Computed values

With HSE06 on r²SCAN+rVV10 geometries, we obtain for a vacuum-separated ZrO$_{2}$ (011) slab containing 4 cation planes and constructed from the non-centrosymmetric orthorhombic structure (space group Pca2_1) (P ∥ c, 3 H$_{2}$O(ads) per face and 1 H⁺ transferred (+ face → − face) per 38 Å² cell) (remark: not checked against measurements; some molecules are loosely bound and turn easily; sensitive to the arrangement of H; the k-mesh can miss a band edge) an ionization potential E$_{vac}$ − E$_{VBM}$ at the positively polarized surface of 7.50 eV, an E$_{vac}$ − E$_{VBM}$ at the negative polar surface of 7.40 eV, an E$_{ea}$ (positively polarised face) of 1.91 eV, an electron affinity of the negative polar surface of 1.81 eV and a calculated VBM–CBM gap (counting any surface states) of 5.59 eV. Calculations on a vacuum-separated HfO$_{2}$ (010) slab containing 6 cation planes and constructed from the non-centrosymmetric orthorhombic structure (space group Pca2_1) (P ∥ c, 3 H$_{2}$O(ads) per face, 26 Å² cell) with r²SCAN+rVV10 (remark: not checked against measurements; some molecules are loosely bound and turn easily; sensitive to the arrangement of H; the k-mesh can miss a band edge) yield an IE (higher-E$_{vac}$ face) of 6.51 eV, an ionisation energy I measured to the lower of the slab's two vacuum levels of 6.47 eV, an electron affinity of the surface with the higher vacuum level of 1.47 eV, an electron affinity of the surface with the lower vacuum level of 1.43 eV and a calculated VBM–CBM gap (counting any surface states) of 5.04 eV. Calculations on a substrate-free Hf$_{0.5}$Zr$_{0.5}$O$_{2}$ film 6 cation layers thick, cut parallel to the (110) plane of the tetragonal P42/nmc crystal (indexed with a = 3.6 Å, b = 3.6 Å, c = 5.2 Å, Hf and Zr on alternating planes, each surface with 2 added O in peroxide form per 26 Å²) with HSE06 on r²SCAN+rVV10 geometries (remark: this method missed its lab check; it may have no barrier to the lower form; only metastable; the k-mesh can miss a band edge) yield a bulk-referenced ionization potential (average of the two surfaces) of 10.46 eV.